DFT results

Within HSE06 + spin-orbit coupling, Al₀.₅Ga₀.₅P₀.₆₂₅Sb₀.₃₇₅/In₀.₈₇₅Al₀.₁₂₅As₀.₃₇₅P₀.₆₂₅ (substrate: In₀.₄₃₇₅Ga₀.₅₆₂₅As(001)) is found to have a conduction band lineup (In₀.₈₇₅Al₀.₁₂₅As₀.₃₇₅P₀.₆₂₅ measured from Al₀.₅Ga₀.₅P₀.₆₂₅Sb₀.₃₇₅) of -0.345 eV, a valence band lineup (Al₀.₅Ga₀.₅P₀.₆₂₅Sb₀.₃₇₅ measured from In₀.₈₇₅Al₀.₁₂₅As₀.₃₇₅P₀.₆₂₅) of 0.281 eV, a calculated bandgap of Al₀.₅Ga₀.₅P₀.₆₂₅Sb₀.₃₇₅ of 1.297 eV and a calculated bandgap of In₀.₈₇₅Al₀.₁₂₅As₀.₃₇₅P₀.₆₂₅ of 1.232 eV. Within HSE06 + spin-orbit coupling, AlGaSb (Al fraction 0.75)/AlGaSb (Al fraction 0.5625) (substrate: GaSb(001)) is found to have a conduction band lineup (Al₀.₅₆₂₅Ga₀.₄₃₇₅Sb measured from Al₀.₇₅Ga₀.₂₅Sb) of -0.036 eV, a valence band lineup (Al₀.₇₅Ga₀.₂₅Sb measured from Al₀.₅₆₂₅Ga₀.₄₃₇₅Sb) of -0.082 eV, a calculated bandgap of Al₀.₇₅Ga₀.₂₅Sb of 1.350 eV and a calculated bandgap of Al₀.₅₆₂₅Ga₀.₄₃₇₅Sb of 1.232 eV. Within a dielectric-dependent hybrid + spin-orbit coupling, Ca₀.₅Pb₀.₅SnO₃/La₀.₅Y₀.₅GaO₃ (substrate: SrTiO₃(001)) (remark: this method failed a lab check: barrier for electrons) is found to have a conduction band lineup (La₀.₅Y₀.₅GaO₃ measured from Ca₀.₅Pb₀.₅SnO₃) of 1.260 eV. Within a dielectric-dependent hybrid + spin-orbit coupling, β-AlGaO3/β-Al0.75Ga1.25O3 on β-AlGaO3(010) is found to have a conduction band lineup (β-Al₀.₇₅Ga₁.₂₅O₃ measured from β-AlGaO₃) of -0.339 eV, a calculated bandgap of β-AlGaO₃ of 6.405 eV and a calculated bandgap of β-Al₀.₇₅Ga₁.₂₅O₃ of 6.045 eV. AlN/AlGaN (Al fraction 0.3125) (substrate: AlN(0001)) was studied in HSE06 + spin-orbit coupling, where its conduction band lineup (Al₀.₃₁₂₅Ga₀.₆₈₇₅N measured from AlN) equals -1.050 eV, its calculated bandgap of AlN equals 5.636 eV and its calculated bandgap of Al₀.₃₁₂₅Ga₀.₆₈₇₅N equals 3.965 eV. CdS0.375Se0.625/Al0.625Ga0.375Sb on In0.8125Ga0.1875As(110) was studied in HSE06 + spin-orbit coupling (remark: this method failed a lab check: barrier for electrons), where its conduction band lineup (Al₀.₆₂₅Ga₀.₃₇₅Sb measured from CdS₀.₃₇₅Se₀.₆₂₅) equals 1.025 eV. Within a dielectric-dependent hybrid + spin-orbit coupling, β-AlGaO3/β-Al0.75In0.5Ga0.75O3 on β-Ga2O3(001) is found to have a conduction band lineup (β-Al₀.₇₅In₀.₅Ga₀.₇₅O₃ measured from β-AlGaO₃) of -0.813 eV, a calculated bandgap of β-AlGaO₃ of 6.044 eV and a calculated bandgap of β-Al₀.₇₅In₀.₅Ga₀.₇₅O₃ of 4.990 eV. Within HSE06 + spin-orbit coupling, Al0.0625Ga0.9375Sb/AlSb on GaSb(110) is found to have a conduction band lineup (AlSb measured from Al₀.₀₆₂₅Ga₀.₉₃₇₅Sb) of 0.396 eV, a valence band lineup (Al₀.₀₆₂₅Ga₀.₉₃₇₅Sb measured from AlSb) of 0.396 eV, a calculated bandgap of Al₀.₀₆₂₅Ga₀.₉₃₇₅Sb of 0.640 eV and a calculated bandgap of AlSb of 1.433 eV.